First-principles data

| compound | case | method | remark | result |
|---|---|---|---|---|
| Si(100)-(2×1), with one NH2 and one H on each dimer, and every NH2 on the same side of the row | band of the scissor of NH2 bonded to Si (4 modes per cell), 1.2 nm² cell | DFT-PBEsol | not checked against measurements | I_IR per cell (E ⊥ surface) 37 km/mol |
| amorphous InGaZnO4 with 6.9 OH per nm² | band of the symmetric C-H stretch of CH2 bonded to C and Zn (one mode per cell) at the reacting site after the step O-H* + ZnEt2 → O-ZnEt* + C2H6, 1.2 nm² cell | DFT-PBEsol | not checked against measurements; one small patch, and a learned potential made the glass; the product may have lower forms; rough, from few k-points | integrated IR absorption intensity per cell, summed over both in-plane polarisations 6.3 km/mol |
| Ru(0001) (clean) | band of the antisymmetric deformation of CH3 bonded to N (mixed with the umbrella of CH3 bonded to N; the higher in wavenumber of 2 such; 15 modes per cell) at the reacting site after the step Ti(NMe2)4 → Ti(NMe2)3* + NMe2*, 1.0 nm² cell | DFT-PBEsol | not checked against measurements; the product may have lower forms | I_IR per cell (E ⊥ surface) 13 km/mol |
| β-Si3N4(0001) with NH2 and NH coverages of 6.0 and 6.0 nm⁻² | band of the antisymmetric Si-N stretch of NH bonded to two Si (one mode per cell) at the reacting site after the step N-H* + MoF6 → N-MoF5* + HF, 1.5 nm² cell | DFT-PBEsol | not checked against measurements; other bonds also changed, which the equation doesn't show; the product may have lower forms; less sure, as it couples to atoms that were held | I_IR per cell (E ⊥ surface) 1.7 km/mol |
| hydroxylated (101) face of α-cristobalite SiO2 with 4.9 OH nm⁻² present as single silanols | band of the bend of OH bonded to Si (mixed with the Si-O stretch of OH bonded to Si; the 2nd highest in wavenumber of 3 such; one mode per cell) at the reacting site before the step Zr-O-H* + HfCl4 → Zr-O-HfCl3* + HCl (earlier: ZrCl4 binds at O-H and loses Cl as HCl, then H2O replaces the grafted group's Cl with OH, releasing HCl (three times)), 1.6 nm² cell | DFT-PBEsol | not checked against measurements; rough, from few k-points | integrated IR absorption intensity per cell, summed over both in-plane polarisations 92 km/mol |
| Mo(110) (clean) | band of the N-C stretch of CH2 bonded to two Mo and N (mixed with the N-C stretch of CH3 bonded to N; one mode per cell) at the reacting site after the step NMe2* → MeN=CH2* + H* (earlier: NMe2 is adsorbed alone), 1.1 nm² cell | r²SCAN+rVV10 | not checked against measurements; the product may have lower forms | I_IR per cell (E ⊥ surface) 2.7 km/mol |
| hydroxylated monoclinic HfO2(-111) with terminal and bridging OH densities of 2.3 and 2.3 nm⁻² respectively | band of the symmetric Mo-F stretch of F bonded to Mo (one mode per cell) at the reacting site before the step O-MoF5* + H2O → O-MoF4(OH)* + HF (earlier: MoF6 binds at O-H and loses F as HF), 1.3 nm² cell | rev-vdW-DF2 | not checked against measurements; other bonds also changed, which the equation doesn't show | I_IR per cell (E ⊥ surface) 53 km/mol |
| Rh(111) (clean) | band of the bend of SiH bonded to three Rh (2 modes per cell) at the reacting site after the step SiH2Cl* → SiH2* + Cl* (earlier: SiH2Cl2 dissociates at its bond to Cl), 1.0 nm² cell | r²SCAN+rVV10 | not checked against measurements; the product may have lower forms | I_IR per cell (E ⊥ surface) 0.4 km/mol |
| bare Ir(111) | band of the antisymmetric Ru-C stretch of CH bonded to two C and Ru (mixed with the skeletal bend at CH bonded to two C and Ru; 2 modes per cell) at the reacting site after the step RuCp2 → Ru(C5H5)* + C5H5*, 1.0 nm² cell | DFT-PBEsol | not checked against measurements; the product may have lower forms | I_IR per cell (E ⊥ surface) 0.1 km/mol |
| hydroxylated α-Al2O3(0001) (15.3 bridging OH/nm²) | band of the symmetric Ru-C stretch of CH bonded to two C and Ru (one mode per cell) at the reacting site after the step O-H* + Ru(EtCp)2 → O-Ru(EtCp)* + EtCpH, 1.4 nm² cell | DFT-PBEsol | not checked against measurements; the product may have lower forms; less sure, as it couples to atoms that were held; rough, from few k-points | integrated IR absorption intensity per cell, summed over both in-plane polarisations 120 km/mol |
| Al(111) (clean) | band of the wag of CH2 bonded to C and Ru (2 modes per cell) at the reacting site after the step Ru(dmbd)(CO)3 → Ru(dmbd)(CO)2* + CO* (dmbd = 2,3-dimethylbutadiene), 1.1 nm² cell | rev-vdW-DF2 | not checked against measurements; the product may have lower forms | I_IR per cell (E ⊥ surface) 0.6 km/mol |